Simulation summary

Ir(001) on SrF2(111) (fluorite structure) by r²SCAN+rVV10 (remark: this method failed a lab check: a work of adhesion's change between two substrates) => ideal work of separation (W_sep) 0.610 J/m², adhesion work (no more than twice the surface energy of the metal) 0.612 J/m², contact angle θ 146 degrees
ScPt3(100)/sodium chloride (100) interface by r²SCAN+rVV10 (remark: this method failed a lab check: work of separation) => separation work 0.852 J/m²
beryllium contact on cadmium selenide (0001) by r²SCAN with HSE06 band edges (remark: this method failed a lab check: a barrier's change between two contacts on one III–V crystal; this method failed a lab check: a barrier's change between two nitrides or other such compounds on Si or Ge) => Ec − EF at the interface -0.204 eV, EF − Ev at the interface 1.62 eV
HfNF (I4_1md) by DFT-r2SCAN => magnetic moment per atom 0.00 μB per atom
HfTi2In (P4/mmm) by DFT-r2SCAN => volume per atom 19.4 Å³ per atom
BeZnGa4SnGeP8 (P-42m) by DFT-r2SCAN => density ρ 4.10 g/cc, ΔE vs. competing phases 9 meV atom⁻¹, crystal binding energy relative to isolated atoms 3.59 eV/atom
Fm-3m Al(110) on Pnma CsPbBr3(010) by r²SCAN+rVV10 (remark: this method failed a lab check: work of separation) => separation work 0.501 J/m²
PtCoO2(01-12)/tin monosulfide (100) interface by r²SCAN+rVV10 => minimum distance across the interface d_min 2.19 Å, dipole potential step across the interface 0.893 eV
amorphous Y0.8Hf0.2O0.97N0.42 on 4H-SiC by r²SCAN with hybrid band edges (remark: a learned potential made the glass; this method failed a lab check: barrier for electrons) => electron injection barrier -0.0200 eV
sodium fluoride (100) deposited on barium tritelluride (100) by r²SCAN+rVV10 with HSE06 band edges => VBO (NaF relative to BaTe3) -2.99 eV, CBO (NaF relative to BaTe3) 4.46 eV
Fm-3m Pt(100) on Pnma CaZrO3(010) by r²SCAN+rVV10 with HSE06 band edges (remark: this method failed a lab check: a barrier's change between two metals on one substrate) => Ec − EF at the interface 3.10 eV, EF − Ev at the interface 2.53 eV
F-43m CuBr(100) on C2/m Al2O3(100) by r²SCAN+rVV10 => separation work 0.359 J/m², minimum distance across the interface d_min 2.41 Å, dipole potential step across the interface 0.477 eV
zinc selenide (110) deposited on MgAl2Se4(0001), lattice match 2 by r²SCAN+rVV10 with HSE06 band edges => VBO (ZnSe relative to MgAl2Se4) -0.737 eV, CBO (ZnSe relative to MgAl2Se4) -0.353 eV
Ge/AlAs0.8125Sb0.1875 on GaAs(110) by HSE06 + spin-orbit coupling (remark: this method failed a lab check: barrier for electrons) => CBO (AlAs0.8125Sb0.1875 relative to Ge) -0.137 eV
cubic tantalum nitride (100)/scandium oxide (100) interface by r²SCAN+rVV10 => minimum distance across the interface d_min 1.94 Å, dipole potential step across the interface -0.801 eV
barium stannate (110)/magnesium tungstate (110) interface by r²SCAN+rVV10 => separation work 1.39 J/m², minimum distance across the interface d_min 1.90 Å, dipole potential step across the interface -0.391 eV
potassium bromide (110) deposited on calcium orthostannate (101) by r²SCAN+rVV10 with HSE06 band edges => VBO (KBr relative to Ca2SnO4) -0.240 eV, CBO (KBr relative to Ca2SnO4) 0.801 eV
pentatitanium trisilicide (10-10) contact to gallium antimonide (110) by r²SCAN+rVV10 with HSE06 band edges (remark: this method failed a lab check: a barrier's change between two metals on one substrate) => Ec − EF at the interface 0.533 eV, EF − Ev at the interface 0.0817 eV
Sc2Ti2V3W5B8C4 (Amm2) by DFT-PBEsol => bulk modulus 288 GPa
Zr3Te(110)/sodium chloride (100) interface by r²SCAN+rVV10 => minimum distance across the interface d_min 2.82 Å, dipole potential step across the interface 1.08 eV
Mn5FeCo2Ni4 (P4/mmm) by DFT-r2SCAN => shear modulus of elasticity 81 GPa, elastic modulus (E) 208 GPa
Y2ScAlO6 (P42), (201) surface by DFT-r2SCAN (remark: perhaps lowered by a distortion) => surface energy 1.57 J/m²
ScNi2(100) contact to cadmium chloride (0001) by r²SCAN+rVV10 with HSE06 band edges (remark: this method failed a lab check: a barrier's change between two metals on one substrate) => Ec − EF at the interface 0.235 eV, EF − Ev at the interface 4.63 eV
P21/c NdPO4(010) on Fd-3m Si(110) by r²SCAN+rVV10 with HSE06 band edges (remark: 4f levels left out) => VBO (NdPO4 relative to Si) -3.66 eV, CBO (NdPO4 relative to Si) 2.74 eV
NaSi2N3 (P31) by DFT-r2SCAN => density ρ 3.21 g/cc, ΔE vs. competing phases 210 meV atom⁻¹, crystal binding energy relative to isolated atoms 5.14 eV/atom
lithium fluoride (100)/strontium disulfide (001) interface, lattice match 2 by r²SCAN+rVV10 => separation work 0.200 J/m², minimum distance across the interface d_min 2.79 Å, dipole potential step across the interface -0.168 eV
PtTe(0001)/SrPd5(10-10) interface by r²SCAN+rVV10 => separation work 1.95 J/m², minimum distance across the interface d_min 2.58 Å, work function of PtTe minus that of SrPd5 -0.583 eV
Cu2SnTe3(010)/sodium chloride (100) interface by r²SCAN+rVV10 => minimum distance across the interface d_min 3.35 Å, dipole potential step across the interface 0.0759 eV
P63mc BeO(11-20) on P3221 SiO2(01-11) by r²SCAN+rVV10 with HSE06 band edges => VBO (BeO relative to SiO2) -0.440 eV, CBO (BeO relative to SiO2) 1.29 eV
interface of β-Al0.25In0.25Ga1.5O3 with β-Ga0.5Al1.5O3, strained to β-Al0.25Ga1.75O3 (010) by a dielectric-dependent hybrid + spin-orbit coupling => CBO (β-Ga0.5Al1.5O3 relative to β-Al0.25In0.25Ga1.5O3) 1.52 eV, calculated energy gap of β-Al0.25In0.25Ga1.5O3 5.04 eV, calculated energy gap of β-Ga0.5Al1.5O3 6.71 eV
gallium phosphide (110)/calcium cyanamide (01-12) interface by r²SCAN+rVV10 => separation work 1.04 J/m², minimum distance across the interface d_min 2.20 Å, dipole potential step across the interface 2.45 eV
PtRe on amorphous ZrO2 by DFT-r2SCAN (remark: a learned potential made the glass; this method failed a lab check: effective work function on HfO₂) => Φm,eff 4.60 eV